Calculated properties

When La on Sr's site in SrSeO4 (space group P21/c) (in equilibrium with the phases into which the crystal would decompose) is calculated with r2SCAN with HSE06 band edges (remark: further charges may be stable), the ΔHf (EF = E_VBM + Eg/2) is 0.05 eV.

When aluminum on the magnesium site in orthoenstatite-type magnesium metagermanate (8c site at fractional coordinates (0.15, 0.12, 0.16), growth optimized for forming this defect) is calculated with r2SCAN with HSE06 band edges (remark: further charges may be stable), the ΔHf (EF = E_VBM + Eg/2) is -0.53 eV.

When cerium on the magnesium site in orthorhombic MgTa2O6 (magnesium tantalate) (space group Pbcn) (at the defect's most favorable μ limit) is calculated with r2SCAN with HSE06 band edges, the ΔHf (EF = E_VBM + Eg/2) is -0.63 eV.

We ran r2SCAN with HSE06 band edges on a vacant nitrogen site in tetragonal Ga2GeMgN4 (space group I-42m) (at the defect's most favorable μ limit) and found that its ΔHf (EF = E_VBM + Eg/2) is 1.63 eV.